Calculated properties

* CdO in P42/mnm: PET-MAD-S 1.6 (machine-learned potential) elastic modulus C44 12.41 GPa
* wolframite-type nickel(II) tungstate, +2% uniaxial strain parallel to [100]: SevenNet-l3i5 (machine-learned potential) (remark: not the ground state) lowest q = 0 optical phonon frequency ν_opt (minus sign if imaginary) 93.25 cm^-1
* Cd4SeTe3 in P3m1, No. 156, (0001) biaxial strain, ε = -1%: MACE-MPA-0 (machine-learned potential) lowest q = 0 optical phonon frequency ν_opt (minus sign if imaginary) 22.43 cm^-1
* Nb6SiC2N3 in Amm2, No. 38, +1.6% uniaxial strain parallel to [001]: r2SCAN V/N 12 Å³ per atom
* W2S3Se, two-dimensional (2D) nanosheet: PBEsol mean nearest-neighbour (NN) spacing 2.418 angstrom, distance between the outermost atomic planes 3.290 angstrom, length of lattice vector a 3.177 angstrom, b 5.497 angstrom, average W-site bond length (10 nearest neighbors) 2.724 angstrom
* Cd7HgS8 in Cm, +2% biaxial strain in the (010) plane, other dimensions held: CHGNet 0.3.0+D3(BJ) (machine-learned potential) elastic strain energy 7.248 meV atom⁻¹, ⟨σ∥⟩ (tension positive) 2.211 GPa
* Hg6S2SeTe3 in Cm, No. 8, (001) biaxial strain, ε = +2%: LDA longest center-to-vertex distance in the Se coordination polyhedron 2.693 angstrom, εzz (z normal to the (001) plane) -2.497 %
* LiMg2 in P6_3/mmc, No. 194: PET-OMat-S (machine-learned potential) isotropic shear modulus μ (Hill approximation) 17.24 GPa, aggregate Young's modulus Y (VRH) 42.60 GPa, relative energy vs. the P-3m1 polymorph -11.60 meV atom⁻¹